Simulation summary

| Formula | Space group | System | Theory | Remark | Result |
|---|---|---|---|---|---|
| the reaction Ir(MeCp)(chd)* → Ir(chd)* + (MeCp)* on Ir(111) precovered with 1.2 (MeCp) per nm² | - | 1.61 nm² cell, chd: 1,3-cyclohexadiene | harmonic transition-state theory on r²SCAN+rVV10//rev-vdW-DF2 | the same calculation in rev-vdW-DF2 missed its lab check on clean surfaces' barriers; the path may rise further; only an estimate, as no saddle converged; may be too fast, as any rise to the separated fragments isn't counted | log10 of the rate constant of the forward reaction in s⁻¹ at 200 °C 3.7; log10 of the rate constant of the forward reaction in s⁻¹ at 300 °C 5.0; log10 of the rate constant of the forward reaction in s⁻¹ at 400 °C 5.8 |
| a shorted capacitor of polar (Pca21) Hf0.5Zr0.5O2 (111) between Cr(111) electrodes | - | 6 cation planes thick, ordered alloy, bcc Cr strained to fit the film, abrupt single-domain model, polarization counted from cubic fluorite | r²SCAN+rVV10 | not checked against measurements; the electrode is strained by up to 6.0%; sensitive to spin | D at the film center 39.3 μC/cm2 |
| 1e⁻ reduction of aqueous [Co(OH)2(H2O)4]⁺ | - | - | PBE0-D3(BJ)/SMD//B3LYP-D4 with 12 explicit outer waters | the method's mean absolute error on like measurements is 0.19 V | standard electrode potential vs SHE 1.45 V |
| 4H-SiC | P6_3mc | interstitial N atom neighboring an interstitial N atom, 4H polytype, charge -2, Cs symmetry, local vibrational mode: the 3rd highest of 6 found about its light atoms, shared by the defect's N and N | RPBE at r²SCAN's lattice | further local modes may be missing | harmonic vibrational frequency 1023 cm⁻¹ |
| pristine TiN(100) | - | Cl atom (bonded to Si, and to Ti of the surface; Cl-Si 2.39 Å, Cl-surface Ti 2.50 Å; one of 2 alike) of intact adsorbed Si(nPr)Cl3, 0.86 nm⁻² coverage | PBEsol ΔSCF on r²SCAN+rVV10 geometries | not checked against measurements; at best metastable, as a reacted form is lower; a bond of the surface opens | core-level Cl 2p3/2 binding-energy shift (relative to Cl bonded to Si in gaseous Si(nPr)Cl3, after adding the adsorbate-free surface's work function) -3.88 eV |
| single Ir atom on suspended single-layer 1T-TiS2 with one V_S in the top face | - | as adsorbed, incident from above, supercell with 47 atoms in the sheet | r²SCAN+rVV10 | - | work function on the side with the atom 5.58 eV |
| OH/NH-covered β-Si3N4(0001), with 6.0 OH nm⁻² and 6.0 NH nm⁻² | - | reaction O-H* + MoF6 → O-MoF5* + HF, A = 1.50 nm² per cell | optB88-vdW//r²SCAN+rVV10 | r2SCAN+rVV10 missed its lab check on barriers; the slab has a lower form | transition-state energy referenced to the reactants at infinite separation 0.44 eV |
| single Ru adatom on Zn-substituted Cu(111) (Zn in 1/4 of the top layer) | - | - | r²SCAN+rVV10 | the added element's arrangement is assumed | nearest Cu neighbor distance in the transition-state geometry of the most favorable hop 2.36 Å; height above the topmost atom of the clean surface at the saddle point of the lowest-barrier hop 1.75 Å; Bader charge at the transition state for the most favourable hop 0.00 e; unsigned Hirshfeld spin moment of the adatom in the transition state for the easiest hop 2.30 μB |
| isolated neutral Y–Ba atom pair | - | lowest electronic state found, head-on collision, vs. center-of-mass energy | scalar-relativistic r²SCAN | not checked against measurements | internuclear separation at closest approach for E = 1 eV 2.349 Å; internuclear separation at closest approach for E = 3 eV 2.161 Å; internuclear separation at closest approach for E = 10 eV 1.888 Å; internuclear separation at closest approach for E = 30 eV 1.604 Å; internuclear separation at closest approach for E = 100 eV 1.273 Å; internuclear separation at closest approach for E = 300 eV 0.976 Å |
| bare Si(001)-(2×1) surface, biaxial strain +3.0% | - | reaction Ge2H6(g) → GeH3* + GeH3* (dissociative adsorption; the two halves go to facing atoms of two dimer rows) at whichever two nearby dimer atoms give the lowest path (bare Si and bare Si), A = 2.51 nm² per surface cell | transition-state theory on RPBE//r²SCAN+rVV10 | r2SCAN+rVV10 missed its lab check on barriers; the path was followed in a higher electronic state | common logarithm of the barrier-crossing frequency per free site, in s⁻¹, from the gas at 1 Torr and 400 °C -4.3; common logarithm of the barrier-crossing frequency per free site, in s⁻¹, from the gas at 1 Torr and 600 °C -2.9; common logarithm of the barrier-crossing frequency per free site, in s⁻¹, from the gas at 1 Torr and 800 °C -1.9; common logarithm of the barrier-crossing frequency per free site, in s⁻¹, from the gas at 1 Torr and 1000 °C -1.3 |
| monoclinic ZrO2 | P21/c | vacancy of Zr, charge -3, spin 1/2, about C1 symmetry, nucleus: Zr with 7 O at 2.07 to 2.25 Å, 3.2 Å from the atom with the most spin | r²SCAN on HSE06 geometries | this charge is never the stable one; the isotropic part lacks core polarization; in a test radical the isotropic part was over 25% off the all-electron value | ⁹¹Zr anisotropic hyperfine coupling constant b (A∥ = a + 2b) -0.09 MHz |
| low-density non-crystalline InGaZnO4 (mass density 5.53 g/cm³) | - | O atom (bonded to 2 In and 1 Zn; 3.63 Å from the defect) at an O vacancy (charge +2; the missing O was bonded to 2 Ga and 3 Zn; nearest metals Zn at 2.1 Å, Ga at 2.2 Å, Zn at 2.4 Å, Zn at 2.4 Å and Ga at 2.8 Å) | LAK on r²SCAN geometries | such values missed their lab check; a learned potential made the glass; includes a lasting rearrangement of the glass | nuclear quadrupole coupling constant C_Q of ¹⁷O 4.55 MHz |
| gaseous Sn(nBu)Cl3⁺ | - | doublet, cation of: butyltrichlorotin | ωB97X-D3(BJ) | - | zero-point energy E_ZP 3.389 eV |
| Ta-substituted beta-Ga2O3 (C2/m, Ga-site fraction 2.5%, dopant concentration 9.5×10²⁰ cm⁻³) | - | ordered neutral dopants, site CN = 6 (O neighbors), undoped-host lattice (r2SCAN), w/o SOC | TASK on r²SCAN geometries | not checked against measurements | shift of the valence band maximum on doping, referenced to the host atomic cores -0.047 eV; spectral weight P_Km(k) of the valence band edge state 96 %; atom-projected weight of Ta at the valence band edge E_V 0.0 %; energy of the minority-spin valence band edge relative to the majority-spin edge 0.000 eV; conduction-band shift ΔE_c relative to the undoped crystal, aligned at the host cores 0.007 eV; unfolded spectral weight of the conduction band minimum 92 % |
| amorphous Al2O3 film on amorphous SiO2 | - | O atom (bonded to 1 H at 0.98 Å and 2 Al at 1.76 to 1.92 Å; bonded to the added H; 5.6 Å into the amorphous Al2O3 from the interface) at interstitial H (charge +1; 5.1 Å into the amorphous Al2O3 from the interface) in a stack | r²SCAN ΔSCF on HSE06 geometries | atoms' shifts narrowly missed their lab check; one small model of the interface; includes a wider rearrangement of the stack | O 1s core-level shift relative to the same atom in the defect-free structure 2.46 eV |
| GaP | - | Hf-for-Ga substitution, dopant-favourable growth limit, (Δμ_Hf, Δμ_Ga) = (-1.82, 0) eV with respect to the elements | r²SCAN with HSE06 band edges | not checked against measurements | formation energy (charge +1, Fermi level at VBM) 1.34 eV; formation energy (charge -1, Fermi level at VBM) 4.90 eV; formation energy (E_F = E_g/2) 2.47 eV |
| In-Ga-Zn oxide (amorphous, 1:3:2 metal atomic ratio) | - | Ga atom (neighbours O at 1.79, 1.80 and 1.89 Å; nearest metal Ga at 2.91 Å; 1.62 Å from the defect) at an O vacancy (charge +1; the missing O was bonded to 2 Ga and 1 Zn; nearest metals Ga at 1.6 Å, Ga at 1.9 Å, Zn at 2.1 Å, Zn at 3.8 Å and Ga at 3.8 Å) | HSE06 on r²SCAN geometries | not checked against measurements; a learned potential made the glass; this method's Ga and In couplings were 30 to 70% too small in two measured radicals; the isotropic part lacks core polarization; this form is never the stable one in HSE06 | a_iso for ⁶⁹Ga 613 MHz; ⁶⁹Ga principal hyperfine coupling (smallest in magnitude) 565 MHz; intermediate-magnitude principal value of the ⁶⁹Ga hyperfine tensor 569 MHz; gallium-69 principal hyperfine parameter A of largest magnitude 704 MHz |
| clean silicon (001) surface with a 2×1 reconstruction | - | reaction P (second layer) + Si (top layer) → P (top layer) + Si (second layer) (direct exchange between the top two layers; the two bonded atoms swap places directly, with no adatom or vacancy to help), A = 2.36 nm² per surface cell | r²SCAN+rVV10 | not checked against measurements; a bare dimer is flat rather than buckled in some state; a structure isn't fully relaxed | energy of the products relative to the reactants -0.66 eV |
| the reactant complex of the gas-phase protolysis TiBr4 + N2H4 → Ti(NH2NH)Br3 + HBr | - | singlet | ωB97X-D3(BJ) | - | separation of the hydrogen and bromine atoms between which the reaction forms a bond 2.76 Å; Mayer bond order of the H–Br bond formed in the reaction 0.02 |
| amorphous In-Zn oxide (In:Zn = 1:3) | - | Zn atom (with a share of the trapped electrons; neighbours O at 1.98, 1.99 and 2.06 Å; nearest metal Zn at 2.51 Å; 1.91 Å from the defect) at an O vacancy (charge 0; the missing O was bonded to 4 Zn; nearest metals Zn at 1.5 Å, Zn at 1.9 Å, Zn at 2.2 Å, Zn at 2.3 Å and Zn at 3.3 Å) | LAK on r²SCAN geometries | such values missed their lab check; a learned potential made the glass; includes a lasting rearrangement of the glass | ⁶⁷Zn NQCC (C_Q) 18.0 MHz; EFG tensor asymmetry 0.32 |
| HF over fluorinated rutile TiO2(110) bearing F at 5.2 nm⁻² in terminal and 5.2 nm⁻² in bridging sites | - | non-dissociative adsorption, θ = 0.87 nm⁻² | rev-vdW-DF2//r²SCAN+rVV10 | not checked against measurements; depends on the slab's thickness; the surface is metastable, as it has a lower form | adsorption energy, defined as E(adsorbate/surface) − E(surface) − E(free adsorbate) -0.20 eV |
| β-Ga2O3 | C2/m | Ge on Ga's site next to interstitial O, in its lowest form at each charge | r2SCAN | the pair may not be bound; not checked against measurements | V_rel (q = +2, E_F = VBM) 8.5 Å^3; relaxation volume (charge state +2, electron reservoir at the CBM) 22.9 Å^3 |
| Ta_Mo–V_S complex in free-standing monolayer 2H-MoS2 | - | - | r²SCAN+rVV10 | not checked against measurements | formation energy when neutral (from bcc Ta, bcc Mo and α-S) 2.48 eV |
| the intermediate in the aqueous cleavage of the Si-H bond of SiHF2-H by water | - | 3 further explicit waters, in pure water, associative path; at this point: adduct | B3LYP-D4/C-PCM | a structure keeps a stray imaginary mode | interatomic distance r(Si-H) for the bond to the departing group 1.483 Å; new-bond length d(Si–O) 1.709 Å; new bond–leaving group bond angle 118 ° |